{"formula": "Pt1 Zn3", "sg": "Pmmn", "case": "point defect Pd(Pt), 1 in 8", "xc": "r2SCAN+rVV10", "DOS within ~0.4 eV of EF [states/eV per atom]": 0.258}
{"formula": "GdCd2", "sg": "P6/mmm", "case": "(11-20) surface, 7.4 Å film", "xc": "r²SCAN", "net spin moment [μ_B/atom]": 2.8}
{"formula": "Mg5 Zn1(10-10) surface", "sg": "R32", "case": "4.6 Å film", "xc": "HSE", "remark": "doubtful: it includes the strain energy of another functional's geometry", "specific surface energy [J/m²]": 0.8}
{"formula": "Ta3Mo2", "sg": "I4/mmm", "xc": "r2SCAN+SOC", "DOS within ~0.4 eV of EF [states/eV per atom]": 0.864}
{"formula": "Mg2 Pd3 Sn1", "sg": "C2/m", "xc": "r²SCAN", "bulk modulus [GPa]": 119}
{"formula": "Cd2 Se1 Te1(100) surface", "sg": "P4/nmm", "case": "8.3 Å film", "xc": "GGA-PBEsol", "specific surface energy [J/m²]": 0.2}
{"formula": "Sb4SeTe5", "sg": "P2/m", "xc": "MACE-MPA-0+D3(BJ) (machine-learned potential)", "lowest zone-centre optic mode frequency (negative when imaginary) [cm⁻¹]": 51.26}
{"formula": "lisiguangite (CuPtBiS3)", "case": "(001) face, 12.5 Å film", "xc": "vdW-DF2", "E_vac − E_CBM [eV]": 4.5}
{"formula": "Al3 Cu2 Sr4(010) surface", "sg": "C2/m", "case": "6.0 Å film", "xc": "GGA-PBEsol", "WF [eV]": 2.6}
{"formula": "Pt5S4Se6", "sg": "P3m1", "xc": "rVV10", "formation energy from the elements [eV per atom]": -0.4}
{"formula": "Fe1 V2 W1(110) surface", "sg": "Fm-3m", "case": "10.4 Å film", "xc": "r²SCAN", "remark": "doubtful", "DOS within ~0.2 eV of EF [states/eV per atom]": 0.662, "degree of spin polarisation around EF [%]": -4.51, "maximum atom-resolved spin moment [Bohr magnetons]": 2.765}
{"formula": "Sr3Sc4O9", "sg": "R3", "case": "mercury-for-scandium substitution (site 2 of 4), 1 in 8", "xc": "SevenNet-l3i5 (machine-learned potential)", "energy of substitution [eV]": 8.8}
{"formula": "Al1 B6 Hf2", "case": "(10-10) slab, about 9 Å thick ({11-20} on the underlying hexagonal axes), with Zr for the outermost Hf", "xc": "HSE", "remark": "doubtful", "DOS within ~0.2 eV of EF [states/eV per atom]": 0.264}
{"formula": "SrZn2Sn2", "sg": "P21/m", "xc": "PBEsol+D3(BJ)", "remark": "doubtful: it includes the strain energy of another functional's geometry", "formation energy from the elements [eV per atom]": -0.4}
{"formula": "MnRuFeAl", "sg": "R3m", "case": "neutral Fe-on-Mn antisite, 32-atom cell, from the pure elements", "xc": "HSE", "remark": "doubtful: it includes the strain energy of another functional's geometry", "E_f [eV]": -0.9}
{"formula": "Ca5 Sb1 Sn2", "sg": "I4/mcm", "xc": "r²SCAN", "lattice parameter a [angstrom]": 8.147, "c lattice constant [angstrom]": 15.07}